First-principles data

According to r2SCAN, hexagonal NRuV<sub>2</sub> [P6<sub>3</sub>/mmc] has a formation energy per atom of -0.80 eV per atom.
According to r2SCAN, tetragonal Al<sub>2</sub>MoZn [I-4m2] has a formation energy per atom of -0.30 eV per atom.